{"formula": "LiSc3Pu3S8", "sg": "R-3m", "xc": "DFT-r2SCAN", "distance to the next valence band of its spin [eV]": 0.00}
{"formula": "FeCoPd4", "sg": "C2/m", "xc": "DFT-r2SCAN", "elastic constant (C44) [GPa]": 59.2, "elastic constant (C55) [GPa]": 67.2, "elastic constant (C66) [GPa]": 76.0, "elastic constant (C15) [GPa]": 27.0, "elastic constant (C25) [GPa]": -40.6, "elastic constant (C35) [GPa]": 7.4}
{"formula": "CaY2Pd2", "sg": "P4/mbm", "xc": "DFT-r2SCAN", "mean Bader charge (Ca) [e]": 1.08, "mean Bader charge (Y) [e]": 1.50, "mean Bader charge (Pd) [e]": -2.04}
{"formula": "Co2MnTe6", "sg": "C2/m", "xc": "r2SCAN+rVV10", "sizes of spin moments (with spin-orbit coupling, Mn) [μB]": 3.39, "net spin moment (with spin-orbit coupling) [μB per formula unit]": 2.76}
{"formula": "Nb2Pd3Cu", "sg": "P4/mmm", "xc": "DFT-r2SCAN", "volume [Å³/atom]": 15.2}
{"formula": "Ra2MnB6O12", "sg": "R-3", "xc": "r2SCAN+U", "Curie Weiss temperature [K]": -0.57}
{"formula": "KSb2F7", "sg": "P2_1/c", "xc": "r2SCAN+rVV10", "elastic constant (C44) [GPa]": 14.6, "elastic constant (C55) [GPa]": 14.5, "elastic constant (C66) [GPa]": 7.3, "elastic constant (C15) [GPa]": -1.8, "elastic constant (C25) [GPa]": 4.1, "elastic constant (C35) [GPa]": -1.0}
{"formula": "TaNb6W5", "sg": "Immm", "xc": "DFT-r2SCAN", "permittivity at 633 nm (ε1)": -3.0, "permittivity at 633 nm (ε2)": 20}
{"formula": "ZrTiBi", "sg": "I4/mmm", "xc": "DFT-r2SCAN", "mean Bader basin volume (Zr) [Å³]": 18.6, "mean Bader basin volume (Ti) [Å³]": 14.9, "mean Bader basin volume (Bi) [Å³]": 32.5}
{"formula": "SrAu6Sn2", "sg": "P4/mmm", "xc": "DFT-r2SCAN", "field gradient Vzz (Sr) [×10²¹ V/m²]": -1.37, "field gradient's asymmetry (Sr)": 0.00, "quadrupole coupling size (Sr) [MHz]": 10.1, "highest NQR line (Sr) [MHz]": 1.68, "field gradient Vzz (Sn) [×10²¹ V/m²]": 6.77, "field gradient's asymmetry (Sn)": 0.00}
{"formula": "Rb2RuCl4F2", "sg": "C2/m", "xc": "r2SCAN+rVV10", "electron density of states mass [m_e]": 28, "effective density of conduction states at 300 K [per cm³]": 3.7e+21, "distance to the next conduction band of its spin [eV]": 0.01, "hole mass [m_e]": 3.2, "hole density of states mass [m_e]": 4.4, "effective density of valence states at 300 K [per cm³]": 2.3e+20}
{"formula": "C18H16N2O2", "sg": "Pnc2", "xc": "r2SCAN+rVV10", "nearest neighbours (C–H) [Å]": 1.09, "nearest neighbours (C–O) [Å]": 1.23, "nearest neighbours (C–C) [Å]": 1.38, "nearest neighbours (C–N) [Å]": 1.39}